Calculated properties

Q: What does r²SCAN give for KCu3Au2 (space group P6/mmm, no. 191)?
A: The E_f is -0.04 eV per atom.

Q: What does r²SCAN give for Na2SnNb3O9 (space group C2/c) (no spin)?
A: The E_f is -2.52 eV per atom.

Q: What does r²SCAN+D4 give for hexagonal Sb2Te (space group P-3m1, no. 164)?
A: The E_f is -0.01 eV per atom.

Q: What does r²SCAN give for YFe3 (space group R-3m, no. 166)?
A: The E_f is 0.01 eV per atom.

Q: What does r²SCAN give for Zr2CI2 (space group P-3m1, no. 164)?
A: The E_f is -1.04 eV per atom.

Q: What does HSE give for KMo2O4 (space group P1)?
A: The E_f is -1.90 eV per atom.

Q: What does r²SCAN+rVV10 give for BaPb2O (space group P4/nmm, no. 129)?
A: The E_f is -1.31 eV per atom.

Q: What does r²SCAN give for BaGeF6 (space group R-3m, no. 166)?
A: The E_f is -3.37 eV per atom.